Compound; Space group; System; Functional; Remark; Result
zinc-blende CdTe; F-43m; on the lattice of HgTe; r2SCAN; -; "⟨dNN⟩ 2.848 Å; Cd-site bond length averaged over the 4 nearest neighbours 2.848 Å"
AlAsO4 (aluminium arsenate); I-4, no. 82; lattice parameters set to AlPO4 values; PBEsol; -; "⟨dNN⟩ 1.706 Å; As-site bond length averaged over the 4 nearest neighbours 1.696 Å"
As2Te3; -; sheet; PBEsol; -; "⟨dNN⟩ 2.598 Å; geometric thickness (center to center of the outermost atoms) 3.204 Å; lattice parameter along the a axis 4.271 Å; lattice constant b 12.92 Å; Te-site bond length averaged over the 2 nearest neighbours 2.660 Å"
Li2MnN2; P-3m1; +1.5% uniaxial strain along [1-100], other dimensions held; r2SCAN; -; "⟨dNN⟩ 1.952 Å; minimum first-shell coordination distance d_min of Li 1.929 Å; d_max from Li to its first coordination shell 1.937 Å"
Ga1 N3 Sc2; P-3m1, no. 164; lattice parameters set to Sc2InN3 values; PBEsol; -; "⟨dNN⟩ 2.257 Å; Ga-site bond length averaged over the 6 nearest neighbours 2.232 Å"
Ag2 Ge1 In2 S6; Cc, no. 9; sheared by +1.12% between the [010] and [001] axes; PBEsol; -; "⟨dNN⟩ 2.367 Å; minimum first-shell coordination distance d_min of Ge 2.203 Å; d_max from Ge to its first coordination shell 2.221 Å"
Mo3 Se2 Te6 W1; P-6m2, no. 187; sheared by +1.12% between the [11-20] and [1-100] axes; rev-vdW-DF2; -; "⟨dNN⟩ 2.670 Å; minimum first-shell coordination distance d_min of Se 2.566 Å; d_max from Se to its first coordination shell 2.575 Å"
Ge1 Si1; R-3m, no. 166; +1% (0001) biaxial strain, out-of-plane dimension fixed; PBEsol; -; "⟨dNN⟩ 2.390 Å; minimum first-shell coordination distance d_min of Ge 2.425 Å; d_max from Ge to its first coordination shell 2.473 Å"
RuAl (ruthenium aluminide); Pm-3m, no. 221; lattice parameters set to CoAl values; PBEsol; -; "⟨dNN⟩ 2.445 Å; Ru-site bond length averaged over the 8 nearest neighbours 2.445 Å"
BaSrTi2O6 (BST50); Cm, no. 8; sheared by +1.8% between the [100] and [010] axes; PBE; -; "⟨dNN⟩ 2.049 Å; minimum first-shell coordination distance d_min of Sr 2.666 Å; d_max from Sr to its first coordination shell 2.987 Å"
As2 Co1 Fe1; Pmn2_1, no. 31; +2.4% (001) biaxial strain, out-of-plane dimension fixed; PBEsol; -; "⟨dNN⟩ 2.311 Å; minimum first-shell coordination distance d_min of Fe 2.315 Å; d_max from Fe to its first coordination shell 2.912 Å"
L12 Fe3Pt; -; +2% (001) biaxial strain, out-of-plane dimension fixed; PBE; -; "⟨dNN⟩ 2.666 Å; minimum first-shell coordination distance d_min of Pt 2.666 Å; d_max from Pt to its first coordination shell 2.692 Å"
Pd3 Pt1 Si8 Ti4; Pm, no. 6; sheared by +1.2% between the [010] and [001] axes; PBE; -; "⟨dNN⟩ 2.490 Å; minimum first-shell coordination distance d_min of Pt 2.439 Å; d_max from Pt to its first coordination shell 2.706 Å"
C1 Rh3 Y1; Pm-3m, no. 221; +3% strain along [111], no Poisson relaxation; PBEsol; -; "⟨dNN⟩ 2.248 Å; minimum first-shell coordination distance d_min of Rh 2.082 Å; d_max from Rh to its first coordination shell 2.082 Å"
As1 Ga1 In1 P1; I2_12_12_1, no. 24; -1.5% strain along [010], no Poisson relaxation; PBEsol; -; "⟨dNN⟩ 2.431 Å; minimum first-shell coordination distance d_min of Ga 2.372 Å; d_max from Ga to its first coordination shell 2.461 Å"
Mo1 Se1 Te3 Ti1; -; sheet, lattice parameters set to WMoSeTe3 values; PBEsol; -; "⟨dNN⟩ 2.605 Å; geometric thickness (center to center of the outermost atoms) 3.766 Å; Ti-site bond length averaged over the 6 nearest neighbours 2.680 Å"
In4 S2 Se1 Te1; R3m, no. 160; sheared by +1.12% between the [1-100] and [0001] axes; PBE+D3(BJ); -; "⟨dNN⟩ 2.650 Å; minimum first-shell coordination distance d_min of In 2.575 Å; d_max from In to its first coordination shell 2.800 Å"
2H-tungsten telluride; -; -; rev-vdW-DF2; -; "⟨dNN⟩ 2.738 Å; lattice parameter along the a axis 3.546 Å; Te-site bond length averaged over the 3 nearest neighbours 2.738 Å"
HfTiV2O8; Pm; +2.4% biaxial strain in the (010) plane, other dimensions held; PBEsol; -; "⟨dNN⟩ 1.846 Å; minimum first-shell coordination distance d_min of O 1.730 Å; d_max from O to its first coordination shell 2.122 Å"
Ge2 La1 Na1 O6; I-42m, no. 121; lattice parameters set to NaLaSn2O6 values; PBEsol; -; "⟨dNN⟩ 2.142 Å; Ge-site bond length averaged over the 6 nearest neighbours 2.026 Å"
Ba2 Cu1 Hg1 O4; P4/mmm, no. 123; +1.5% strain along [100], no Poisson relaxation; PBEsol; -; "⟨dNN⟩ 2.143 Å; minimum first-shell coordination distance d_min of Ba 2.698 Å; d_max from Ba to its first coordination shell 2.905 Å"
Nb1 S2 Se2 W1; Pm, no. 6; +1.5% strain along [010], no Poisson relaxation; PBE+D3(BJ); -; "⟨dNN⟩ 2.476 Å; minimum first-shell coordination distance d_min of S 2.420 Å; d_max from S to its first coordination shell 2.446 Å"
CoCl2 (cobalt(II) chloride); -; sheet, εyy = +2%, other strain components zero, y in-plane and ⊥ shortest lattice vector; PBE; -; "⟨dNN⟩ 2.442 Å; geometric thickness (center to center of the outermost atoms) 2.624 Å; minimum first-shell coordination distance d_min of Cl 2.442 Å; d_max from Cl to its first coordination shell 2.467 Å"
BiF3; Pnma; +2% biaxial strain in the (001) plane; PBEsol; doubtful; "⟨dNN⟩ 2.330 Å; minimum first-shell coordination distance d_min of Bi 2.326 Å; d_max from Bi to its first coordination shell 2.615 Å; εzz (z normal to the (001) plane) -1.514 %"